DFT results

Formula  Case  Method  Remark  Result
C-substituted InAlP2 (P-4m2, 6.25% of In atoms replaced, dopant density 6.8×10²⁰ cm⁻³)  ordered alloy, neutral dopant supercell, cell not relaxed after doping (undoped r2SCAN lattice), m site, no spin-orbit  LAK on r²SCAN geometries  not checked against measurements; another form is close in energy, and other methods may prefer it  calculated mean height above the valence band edge of the minority-spin impurity band in the forbidden gap 1.65 eV; calculated onset of the impurity band in the gap (minority spin, VBM set to zero) 1.58 eV; calculated in-gap impurity band (IB) upper edge for minority spin (VBM = 0) 1.69 eV; degree of filling of the minority-spin dopant band in the forbidden gap 0.0 %; in-gap IB weight on C (minority spin, ↓) 37 %; total projected weight on C's neighbors of the in-gap impurity states in the minority spin channel 20 %
2H-MoTe2 (P63/mmc) with 6.25% of the Te atoms replaced by F (1.6×10²¹ cm⁻³)  bulk, supercell with neutral dopants, fixed undoped r2SCAN+rVV10 lattice, Wyckoff site symmetry 3m, spin-orbit coupling omitted  LAK on r²SCAN+rVV10 geometries  not checked against measurements; another form is close in energy, and other methods may prefer it  calculated mean height above the valence band edge of the minority-spin impurity band in the forbidden gap 1.03 eV; calculated onset of the impurity band in the gap (minority spin, VBM set to zero) 0.55 eV; calculated in-gap impurity band (IB) upper edge for minority spin (VBM = 0) 1.57 eV; degree of filling of the minority-spin dopant band in the forbidden gap 0.0 %; in-gap IB weight on F (minority spin, ↓) 1 %; total projected weight on F's neighbors of the in-gap impurity states in the minority spin channel 60 %